Calculated properties

crystal  symmetry  theory  result  expt.
vanadium boride (V2B3)  Cmcm  DFT (r2SCAN)  directionally averaged linear thermal expansion coefficient αL at 1000 K 8.4 ppm/K; directionally averaged linear thermal expansion coefficient αL at 1300 K 8.6 ppm/K  -
zirconium germanide (Zr5Ge3)  P6_3/mcm  DFT (r2SCAN)  directionally averaged linear thermal expansion coefficient αL at 100 K 5.1 ppm/K; directionally averaged linear thermal expansion coefficient αL at 200 K 7.2 ppm/K; directionally averaged linear thermal expansion coefficient αL at 300 K 7.8 ppm/K; directionally averaged linear thermal expansion coefficient αL at 400 K 8.0 ppm/K; directionally averaged linear thermal expansion coefficient αL at 500 K 8.2 ppm/K; directionally averaged linear thermal expansion coefficient αL at 700 K 8.3 ppm/K  -
AsPO5  P212121  DFT (r2SCAN)  directionally averaged linear thermal expansion coefficient αL at 100 K 1.7 ppm/K; directionally averaged linear thermal expansion coefficient αL at 200 K 3.8 ppm/K; directionally averaged linear thermal expansion coefficient αL at 300 K 5.3 ppm/K; directionally averaged linear thermal expansion coefficient αL at 400 K 6.2 ppm/K; directionally averaged linear thermal expansion coefficient αL at 500 K 6.8 ppm/K; directionally averaged linear thermal expansion coefficient αL at 700 K 7.5 ppm/K  -
wolframite-type MgWO4  P2/c  DFT (r2SCAN)  directionally averaged linear thermal expansion coefficient αL at 1000 K 9.6 ppm/K; directionally averaged linear thermal expansion coefficient αL at 1300 K 9.7 ppm/K  -
anatase TiO2  I4_1/amd  DFT (r2SCAN)  directionally averaged linear thermal expansion coefficient αL at 1000 K 8.1 ppm/K; directionally averaged linear thermal expansion coefficient αL at 1300 K 8.2 ppm/K  -
polar orthorhombic ZrO2  -  DFT (r2SCAN)  directionally averaged linear thermal expansion coefficient αL at 200 K 6.1 ppm/K; directionally averaged linear thermal expansion coefficient αL at 300 K 7.6 ppm/K; directionally averaged linear thermal expansion coefficient αL at 400 K 8.3 ppm/K; directionally averaged linear thermal expansion coefficient αL at 500 K 8.7 ppm/K; directionally averaged linear thermal expansion coefficient αL at 700 K 9.1 ppm/K; directionally averaged linear thermal expansion coefficient αL at 1000 K 9.3 ppm/K  ZrO2 (monoclinic, P21/c): linear thermal expansion coefficient 8 10⁻⁶/K (approximate)
lanthanum vanadium nitride (La3V2N6)  I4/mmm  DFT (r2SCAN)  directionally averaged linear thermal expansion coefficient αL at 1000 K 10.2 ppm/K; directionally averaged linear thermal expansion coefficient αL at 1300 K 10.3 ppm/K  -
niobium nickel boride (NbNiB2)  Pnma  DFT (r2SCAN)  directionally averaged linear thermal expansion coefficient αL at 1000 K 8.7 ppm/K; directionally averaged linear thermal expansion coefficient αL at 1300 K 8.8 ppm/K  -
Sc2SeS2  Immm  DFT (r2SCAN)  directionally averaged linear thermal expansion coefficient αL at 1000 K 10.6 ppm/K; directionally averaged linear thermal expansion coefficient αL at 1300 K 10.6 ppm/K  -
Al4BaSb2O12  I4/m  DFT (r2SCAN)  directionally averaged linear thermal expansion coefficient αL at 100 K 2.0 ppm/K; directionally averaged linear thermal expansion coefficient αL at 200 K 4.3 ppm/K; directionally averaged linear thermal expansion coefficient αL at 300 K 5.9 ppm/K; directionally averaged linear thermal expansion coefficient αL at 400 K 6.8 ppm/K; directionally averaged linear thermal expansion coefficient αL at 500 K 7.4 ppm/K; directionally averaged linear thermal expansion coefficient αL at 700 K 7.9 ppm/K  -
copper indium oxide (Cu2In2O5)  Pna2_1  DFT (r2SCAN)  directionally averaged linear thermal expansion coefficient αL at 1000 K 7.6 ppm/K; directionally averaged linear thermal expansion coefficient αL at 1300 K 7.7 ppm/K  -
TaW7  P4/mmm  DFT (r2SCAN)  directionally averaged linear thermal expansion coefficient αL at 100 K 2.8 ppm/K; directionally averaged linear thermal expansion coefficient αL at 200 K 4.0 ppm/K; directionally averaged linear thermal expansion coefficient αL at 300 K 4.2 ppm/K; directionally averaged linear thermal expansion coefficient αL at 400 K 4.4 ppm/K; directionally averaged linear thermal expansion coefficient αL at 500 K 4.4 ppm/K; directionally averaged linear thermal expansion coefficient αL at 700 K 4.4 ppm/K  -